Computed values

cleavage of the CuH–Cl bond in gas-phase CuHCl | ωB97M-V//ωB97X-D3(BJ) (remark: not checked against measurements; the double hybrid and the other functionals disagree) | dissociation energy at 0 K 2.50 eV
Si dangling bond (backed by one Ge, one O and one Si) with added OH near the interface of HfO2/SiO2 on Si0.5Ge0.5(001) strained to Si, 0.6 Å into the Si0.5Ge0.5 from interface 1, its upper (001) face against SiO2 | HSE06 (remark: one site in one model; the site was built around H, so may be tight; a lower structure may be missing; not checked against measurements) | passivation reaction energy (negative if exothermic) exchanging atoms with O2 molecules and H2 molecules (Fermi level at mid-gap of Si0.5Ge0.5) -4.46 eV | passivation reaction energy (negative if exothermic) from H2O, releasing 1/2 H2 (Fermi level at mid-gap of Si0.5Ge0.5) -1.84 eV
gaseous Se(SiH3)2⁺, doublet, cation of: bis(silyl)selenium | ωB97X-D3(BJ) | net Hirshfeld charge on the Se atom 0.30 e | Hirshfeld charge on each silyl ligand 0.35 e | Hirshfeld spin density on Se 0.86 | Hirshfeld spin population on each silyl ligand 0.07
gas-phase reaction MoH4 → MoH3 + H | a collision-limit estimate on PBE0-D3(BJ) (remark: not checked against measurements) | log10(k∞,max/s⁻¹) at 200 °C -8.7 | log10(k∞,max/s⁻¹) at 300 °C -4.2 | log10(k∞,max/s⁻¹) at 400 °C -1.0
decomposition of CH3N* into CH3* and N* over Si/Ti-terminated TiSi2(131) in the C54 phase (lattice constants ordered a < b < c) | harmonic transition-state theory on optB88-vdW//rev-vdW-DF2 (remark: the same calculation in rev-vdW-DF2 missed its lab check on barriers) | lg(k_fwd/s⁻¹) at 200 °C -1.5 | lg(k_fwd/s⁻¹) at 300 °C 1.1 | lg(k_fwd/s⁻¹) at 400 °C 3.0 | log10 of the reverse rate coefficient in s⁻¹ per surface site at 300 °C, for unit coverages of the reacting species -1.5
bare TiN(111), ending in Ti | RPBE ΔSCF on r2SCAN+rVV10 geometries (remark: its lab check passed, but had no case like this) | bulk N 1s binding energy (interior line, referenced to the Fermi level, calibrated to one measured line) 397.22 eV
the gas-phase dissociative electron attachment e⁻ + PF3 → PF2 + F⁻ | PBE0-D3(BJ)//ωB97X-D3(BJ) (remark: not checked against measurements) | thermochemical onset at 0 K 2.20 eV
gas-phase negative ion formation via e⁻ + BCl2I → BClI⁻ + Cl | B2GP-PLYP-D3(BJ)//ωB97X-D3(BJ) (remark: not checked against measurements) | thermochemical onset at 0 K 3.39 eV
neutral Se atom interacting with a neutral Rh atom in vacuum, pair energy minus the sum of the isolated-atom energies, lowest state found | scalar-relativistic PBE0 (remark: not checked against measurements) | V(r = 0.7 Å) 715.4 eV | V(r = 0.8 Å) 441.1 eV | V(r = 0.9 Å) 276.5 eV | V(r = 1 Å) 171.9 eV | V(r = 1.1 Å) 105.1 eV | V(r = 1.2 Å) 63.98 eV
InGaZnO4 [P2/m], point defect Ir_Ga, Ga/Zn row ordering, q = +1, S = 1/2, near-Cs symmetry | r2SCAN on HSE06 geometries | combined contribution of all gallium atoms to the net spin magnetisation 0.03 electrons | combined contribution of all indium atoms to the net spin magnetisation 0.00 electrons | combined contribution of all iridium atoms to the net spin magnetisation 0.62 electrons | combined contribution of all oxygen atoms to the net spin magnetisation 0.34 electrons | combined contribution of all zinc atoms to the net spin magnetisation 0.02 electrons
the gas-phase dissociation NHtBu → NtBu + H, parent molecule: tert-butylaminyl radical | ωB97M-V//ωB97X-D3(BJ) (remark: not checked against measurements) | dissociation energy at 0 K 3.64 eV
(Y, Mo) co-doped monoclinic ZrO2 (P21/c) with 12.5% Y and 6.25% Mo on the cation sites, fully relaxed Zr26Y4Mo2O64 supercell, one special quasi-random structure | PBEsol (remark: not checked against measurements) | relative energy with respect to the ferroelectric Pca2_1 phase -39.8 meV per formula unit
gaseous InH2(NiPr2), name: (diisopropylamido)dihydridoindium | r2SCAN-D4//ωB97X-D3(BJ) (remark: not checked against measurements) | IE_v 7.35 eV | AIE 6.76 eV | electron affinity (adiabatic) 0.57 eV | vertical detachment energy of the anion 1.20 eV
gaseous RuO2Br2, name: dibromodioxoruthenium | ωB97M-V without VV10//ωB97X-D3(BJ) | μ_tot 0.28 D
amorphous AlN, one Kr atom, at one cell's bottleneck, centred 0.85 Å from the nearest atom of the undisturbed glass, closest contact Kr to N 2.60 Å, at the transition state | r2SCAN+rVV10 (remark: a learned potential made the glass; bonds of the glass change; the gas only turns or shifts at the saddle; a lower path may be missing) | harmonic vibrational frequency of the guest's highest mode with the glass atoms frozen 230 1/cm | 2nd highest harmonic frequency of the guest (host atoms fixed) 200 1/cm
zinc-blende AlP [F-43m], interstitial Zn | r2SCAN (remark: this charge state isn't settled) | nearest-neighbour distance d_NN of Zn (neighbour: P), charge +1 2.41 Å | nearest-neighbour distance d_NN of Zn (neighbour: Al), charge 0 2.48 Å
bare Ru(0001), reaction [CH2O3S]H* + RuO4 → [CH2O3S]ORuO2(OH)* at a full inhibitor layer of methanesulfonic acid (bound by MeSO3H → CH3SO3* + ½ H2; 5.7 per nm²), 1.57 nm² cell, gas at 10 Pa | transition-state theory on optB88-vdW//r2SCAN+rVV10 (remark: not checked against measurements; each molecule is taken to wait as the bound ion; with estimated vibrations) | log k_b (base 10, backward reaction, s⁻¹) at 250 °C -1.9 | log10 of the reactive sticking probability at 250 °C -3.0
the gas-phase dissociation SnMeCl → SnCl + CH3 | r2SCAN-D4//ωB97X-D3(BJ) (remark: not checked against measurements) | dissociation energy at 0 K 2.18 eV
[Cu(C2H4NO2)(H2O)3]⁺ dissolved in water, square pyramidal, doublet, ligand bound by 1 O on N and 1 carbonyl O, protonated at amide N; ligand, in any protonation state: acetohydroxamate | B3LYP-D4/C-PCM with 12 explicit outer waters | mean bond length from Cu to the ligand's O on N 1.960 Å | mean bond length from Cu to the ligand's carbonyl O 1.988 Å | average Cu–O_w bond distance 2.102 Å | H-bond count with outer waters (solute as donor) 7 | number of HOH···solute hydrogen bonds from the outer waters 3
threefold-coordinated Ga atom with one dangling bond and three N neighbours, near the interface between SiO2 and the polar faces of GaN, 0.7 Å into the GaN from interface 1, the Ga face, (0001), of GaN against SiO2, total charge 0, reaction: Ga-H + H2O → Ga-OH + H2 | r2SCAN+rVV10 (remark: one path at one site in one model; an end point may not be fully relaxed; the path dips below its end; not checked against measurements) | energy of the reaction end point, taking the isolated charge-neutral passivated site plus H2O(g) as zero 0.15 eV
neutral N atom interacting with a neutral Ti atom in vacuum, lowest-energy spin-unrestricted solution found | scalar-relativistic r2SCAN | net number of unpaired spins at a separation of 0.1 Å 1 | net number of unpaired spins at a separation of 0.125 Å 1 | net number of unpaired spins at a separation of 0.15 Å 1 | net number of unpaired spins at a separation of 0.2 Å 1 | net number of unpaired spins at a separation of 0.25 Å 1 | net number of unpaired spins at a separation of 0.3 Å 1
reaction Ni(iPr-dad)* → Ni(CH3CH(CH3)NCHCHNC(CH3)CH3)* + H* on Ni/Si-terminated NiSi(111), iPr-dad: 1,4-diisopropyl-1,4-diazabutadiene | rev-vdW-DF2 (remark: this method puts whole depositions too far uphill) | energy change of the surface reaction, each species adsorbed on its own -0.05 eV
(30-35) twin interface in MoP (WC type) | RPBE (remark: not checked against measurements) | grain boundary formation energy 1.291 J m-2
gaseous SiI(OMe)2⁺, singlet, cation of: iododimethoxosilicon | ωB97X-D3(BJ) | Si–I distance 2.309 Å | central atom–ligand distance d(Si–O) 1.567 Å | smallest angle between Si–I and Si–O bonds at the same Si atom 119 degrees | largest ∠I–Si–O 123 degrees | O–Si–O angle 118 degrees